DFT results

HSE06 on r2SCAN+rVV10 geometries gives a Pca2_1 HfO2 (011) slab in vacuum (8 cation layers) (polar axis c, with 1 × (F⁻ added on the positive face and O replaced by F on the negative face) per 37 Å² cell) (remark: not checked against measurements) a surface energy (mean of both faces, relative to the crystal and free HF and H2O at 0 K) of 0.91 J/m2, an energy relative to the bulk monoclinic (P21/c) phase and free HF and H2O at 0 K of 335.1 meV per cation, an energy of the crystal that it was cut from relative to the bulk monoclinic (P21/c) phase of 72.4 meV per cation and a vacuum level at the polarization's positive face minus that at its negative face of 2.24 eV.
rev-vdW-DF2 gives Sn_Si in RhSi(011) (MnP type, Si termination, depth 4.2 Å) (axes b < a < c) (remark: this method missed its lab check on pure metals) a substitution energy (Sn taken from solid α-Sn, Si returned to solid Si) of 1.53 eV.